Calculated properties

We ran rigid-ion Morse (force field) on GeSi3O8 (#12) (-1.5% biaxial strain in the (100) plane) and found that its energy relative to the unstrained cell is 7.415 meV/atom and its mean in-plane stress, positive in tension is -9.337 GPa.
We ran LAK on a free-standing 2D crystal of AsSbSTe2 (-1.5% biaxial strain in its plane) and found that its energy relative to the unstrained cell is 3.972 meV/atom and its mean in-plane stress, positive in tension is -1.449 N/m.
When the Mn-Fe-Co-Ni compound MnFeCo2Ni4 (#25) (+1% biaxial strain in the (010) plane) is calculated with MEAM (force field), the energy relative to the unstrained cell is 1.468 meV/atom and the mean in-plane stress, positive in tension is 2.044 GPa.
We ran SevenNet-l3i5 (machine-learned potential) on Li2TaNbO6 (R-3) (+3% biaxial strain in the (0001) plane) and found that its energy relative to the unstrained cell is 13.26 meV/atom and its mean in-plane stress, positive in tension is 6.150 GPa.
When the W-Ta compound W2Ta3 (#69) (-1% uniaxial strain along [100]) is calculated with PET-OMAD-S (machine-learned potential), the energy relative to the unstrained cell is 0.905 meV/atom and the uniaxial stress, positive in tension is -1.755 GPa.
We ran MACE-MPA-0 (machine-learned potential) on InPS4 (#82) (+0.75% biaxial strain in the (100) plane) and found that its energy relative to the unstrained cell is 0.343 meV/atom and its mean in-plane stress, positive in tension is 0.282 GPa.
We ran PET-OMat-S (machine-learned potential) on the molybdenum hafnium carbide MoHf2C3 (#186) (+4.5% uniaxial strain along [11-20]) and found that its energy relative to the unstrained cell is 6.809 meV/atom and its uniaxial stress, positive in tension is 2.892 GPa.
We ran PET-OMat-S (machine-learned potential) on the tantalum niobium vanadium nitride Ta3NbV2N6 (#150) (+1.6% biaxial strain in the (0001) plane) and found that its energy relative to the unstrained cell is 10.51 meV/atom and its mean in-plane stress, positive in tension is 9.306 GPa.
We ran MEAM (force field) on the Mn-Fe-Co compound MnFeCo2 (#99) (-0.5% uniaxial strain along [100]) and found that its energy relative to the unstrained cell is 0.155 meV/atom and its uniaxial stress, positive in tension is -0.871 GPa.
When the lithium barium arsenide LiBaAs (#187) (-1.2% biaxial strain in the (0001) plane) is calculated with SevenNet-l3i5 (machine-learned potential), the energy relative to the unstrained cell is 2.007 meV/atom and the mean in-plane stress, positive in tension is -0.989 GPa.
We ran PBE on the strontium hafnium oxide SrHfO3 (#63) (+1% uniaxial strain along [100]) and found that its energy relative to the unstrained cell is 1.057 meV/atom and its uniaxial stress, positive in tension is 2.543 GPa.
When the indium thallium gallium selenide InTl2GaSe4 (#10) (+1.5% biaxial strain in the (001) plane) is calculated with PBEsol, the energy relative to the unstrained cell is 2.818 meV/atom and the mean in-plane stress, positive in tension is 1.294 GPa.